Simulation summary

With DFT (PBEsol), we obtain for potassium hexafluorobismuthate(V) (R3̄) (remark: without LO-TO splitting) a highest optical phonon frequency at Γ of 536 1/cm.
With PET-OMat-S (machine-learned potential), we obtain for Sb4MnSe8 (R-3m) (remark: without LO-TO splitting) a highest optical phonon frequency at Γ of 209 1/cm.
With PET-OMat-S (machine-learned potential), we obtain for cobalt nickel ruthenium silicide (CoNi$_{4}$Ru$_{2}$Si$_{4}$) (P3m1, no. 156) (remark: without LO-TO splitting) a highest optical phonon frequency at Γ of 393 1/cm.
Calculations on Zr3Nb3Ge2Si (P-62m) with SevenNet-0 (machine-learned potential) (remark: without LO-TO splitting) yield a highest optical phonon frequency at Γ of 396 1/cm.
With MACE-MPA-0 (machine-learned potential), we obtain for CaHfNb2O8 (I-4m2) (remark: without LO-TO splitting) a highest optical phonon frequency at Γ of 882 1/cm.
Calculations on the Ti-Co-Al compound TiCo$_{2}$Al$_{5}$ (P2/m, no. 10) with DFT (PBEsol) (remark: without LO-TO splitting) yield a highest optical phonon frequency at Γ of 447 1/cm.
With PET-OMat-S (machine-learned potential), we obtain for the Hf-Au-In compound Hf$_{4}$AuIn$_{3}$ (I4/mmm, no. 139) (remark: without LO-TO splitting) a highest optical phonon frequency at Γ of 164 1/cm.
With MACE-MPA-0 (machine-learned potential), we obtain for the Ni-Rh-Al compound Ni$_{3}$Rh$_{3}$Al$_{2}$ (Pmmm, no. 47) (remark: without LO-TO splitting) a highest optical phonon frequency at Γ of 309 1/cm.
With DFT (PBEsol), we obtain for the Pd-Au-Cu-Sn compound Pd$_{6}$AuCu$_{2}$Sn$_{3}$ (Pmmm, no. 47) (-2.25% biaxial strain parallel to (010), zero out-of-plane strain) (remark: without LO-TO splitting) a highest optical phonon frequency at Γ of 229 1/cm.
With PET-OMat-S (machine-learned potential), we obtain for gallium tantalum oxide (GaTaO$_{4}$) (Cmmm, no. 65) (remark: without LO-TO splitting) a highest optical phonon frequency at Γ of 794 1/cm.
Calculations on In$_{6}$NP$_{4}$As (P3m1, no. 156) with BEEF-vdW (remark: without LO-TO splitting) yield a highest optical phonon frequency at Γ of 461 1/cm.
Calculations on AuAlGeSe$_{4}$ (I$\bar{4}$, no. 82) with DFT-LDA (remark: without LO-TO splitting) yield a highest optical phonon frequency at Γ of 359 1/cm.
Calculations on Pb3Ge6C (R3m) with PET-OMAD-S (machine-learned potential) (remark: without LO-TO splitting) yield a highest optical phonon frequency at Γ of 662 1/cm.
With MACE-MPA-0 (machine-learned potential), we obtain for Sr$_{2}$LuSbO$_{6}$ (C2/m, no. 12) (remark: without LO-TO splitting) a highest optical phonon frequency at Γ of 732 1/cm.
Calculations on BaSe$_{2}$S (P$\bar{4}$2$_{1}$m, no. 113) with MACE-MPA-0 (machine-learned potential) (remark: without LO-TO splitting) yield a highest optical phonon frequency at Γ of 321 1/cm.
Calculations on titanium tantalum vanadium carbide (Ti$_{2}$TaV$_{3}$C$_{4}$) (P$\bar{3}$m1, no. 164) with DFT (PBEsol) (remark: without LO-TO splitting) yield a highest optical phonon frequency at Γ of 686 1/cm.